First-principles data

PBEsol gives TaMoIr2 (I-4m2) a volume of 15.1 Å³/atom.

PBEsol+DMFT gives MoAu (Pmmn) a largest lasting moment of a d shell in the paramagnet of 0.121 μB, a largest instantaneous moment of a d shell of 1.771 μB and a mass enhancement of the quasiparticles of 1.117.

r2SCAN+rVV10 predicts that CuMg₂Sc₂ (I4/mmm) (-0.5% uniaxial strain along [100]) has a volume of 20.5 Å³/atom.

LDA predicts that BaMgOPo (P6₃mc) (+3% biaxial strain in the (0001) plane, other dimensions held) has a theoretical smallest direct gap of 1.758 eV.

HSE06 predicts that Cd₂InNaS₂Se₂ (Fmm2) has a theoretical band gap of 2.21 eV.

MACE-MPA-0 (machine-learned potential) predicts that Cd₂HgSSe₂ (P1) has a transverse speed of sound in a polycrystal of 1.500 km/s and an elastic Debye temperature of 163.4 K.

PBEsol gives CaGeTe₂ (R3̄m) a theoretical smallest direct gap of 1.516 eV.

PET-OMat-S (machine-learned potential) predicts that RhTi₂Zr (P4/mmm) has a lowest optical phonon at the zone centre (negative if imaginary) of 119.5 cm⁻¹.

HSE06+D3 predicts that C₂F₄ (P2₁/c) (at 4 GPa) (remark: without LO-TO splitting) has a highest zone-center phonon of 1978 cm-1.

PBEsol gives Ti4Co3Cu (Pmmm) (+3% shear strain between [100] and [010]) (remark: without LO-TO splitting) a highest zone-center phonon of 307 cm-1.

rVV10 gives HfS₂ (Fd3̄m) a theoretical smallest direct gap of 0.620 eV.

HISS predicts that GaHf₂O (Cm) has a density of states within about 0.4 eV of the Fermi level of 0.394 states/eV per atom.

r2SCAN predicts that SrZrSi2O7 (C2) (+1% biaxial strain in the (001) plane) has a lowest optical phonon at the zone centre (negative if imaginary) of 52.21 cm⁻¹, a mean electronic relative permittivity of 3.187 and a long-wavelength refractive index (mean over directions) of 1.785.

GLLB-SC predicts that N₂SiZn (I4̄2d) (at 5 GPa) has a theoretical band gap of 5.29 eV.

MACE-MPA-0+D3(BJ) (machine-learned potential) gives S₃TeZn₄ (I4̄2m) a volume of 21.5 Å³/atom.

PBEsol predicts that F₅SrTi (C2/c) (at 6 GPa) has a magnetic moment of 0.14 μB/atom.

PET-MAD-S 1.6 (machine-learned potential) gives Ti (P6/mmm) (+1.5% uniaxial strain along [0001]) a lowest optical phonon at the zone centre (negative if imaginary) of 132.9 cm⁻¹.

MGGAC predicts that NiS₆Ta₂ (P4₂/mnm) has a density of states within about 0.4 eV of the Fermi level of 0.380 states/eV per atom.

PBEsol gives AuCa₂Ga₃ (Cm) (remark: without LO-TO splitting) a highest zone-center phonon of 213 cm-1.

r2SCAN+SOC predicts that SeZn (P6₃/mmc) has a density of states within about 0.2 eV of the Fermi level of 0.081 states/eV per atom.

HSE06 predicts that Cd₃Te₄Zn (P4̄m2) has a theoretical smallest direct gap of 1.638 eV.

HSE06+D3 gives orthorhombic S₂Si (-3% uniaxial strain along [100]) a theoretical band gap of 4.00 eV.

PBEsol gives CsNa₂RbSeTe (P4mm) a static dielectric constant of 9.0.

PET-MAD-S 1.6 (machine-learned potential) gives Se₅TaV (P1̄) (remark: without LO-TO splitting) a highest zone-center phonon of 293 cm-1.

HSE06 gives RbLaO2 (P63/mmc) (on the lattice of KLaO2) a theoretical smallest direct gap of 5.021 eV.

SevenNet-0 (machine-learned potential) predicts that Co₂GeZn₂ (P3̄m1) has a shear modulus (Hill average) of 38.28 GPa, a Young's modulus (Hill average) of 102.9 GPa, an elastic constant C11 of 171.9 GPa, an elastic constant C12 of 101.1 GPa, an elastic constant C13 of 66.90 GPa and an elastic constant C33 of 175.9 GPa.

OFR2 predicts that NbTa2Ge2Si4 (C222) has a volume of 14.9 Å³/atom.

MACE-MPA-0 (machine-learned potential) predicts that C₄Fe₃La₂Mo (C222) has a volume of 13.4 Å³/atom.

LDA predicts that PbSr3S4 (P4/mmm) has a formation energy of -1.91 eV/atom.

Experiment gives unstrained AuSn (B8_1, P63/mmc) a band gap of 0 eV (a metal, no gap). HSE12 gives delta-AuSn (P6₃/mmc) (+1% uniaxial strain along [0001], other dimensions held) a theoretical band gap of 0.00 eV.

rSCAN gives Hf2Ti2O (P4/mmm) (+2% uniaxial strain along [110]) a theoretical band gap of 0.00 eV.

PET-OMat-S (machine-learned potential) predicts that wurtzite ZnTe (P63mc) (-0.75% uniaxial strain along [11-20]) has an energy relative to the unstrained cell of 0.290 meV/atom and a uniaxial stress, positive in tension of -0.426 GPa.